First-principles data

Cl24CuGa6Sb7Te8 (P-1, No. 2) by r²SCAN+rVV10 → number of electrons in occupied 3d states per Cu atom 9.8, VBM-referenced center of mass of the occupied Cu 3d partial DOS -0.47 eV, number of electrons in occupied 4s states per Ga atom 0.9, VBM-referenced center of mass of the occupied Ga 4s partial DOS -9.46 eV, number of electrons in occupied 4p states per Ga atom 1.5, number of electrons in occupied 5s states per Sb atom 1.9
As3Ti5 (Pnma, No. 62) by r²SCAN → C11 201 GPa, C12 128 GPa, C13 94.5 GPa, C22 228 GPa, C23 100 GPa, C33 227 GPa